First-principles data

Sr2InSi (Amm2) was studied in DFT (LDA), where its electronic DOS in a window of about ±0.4 eV centered on the Fermi energy equals 0.470 states/eV per atom.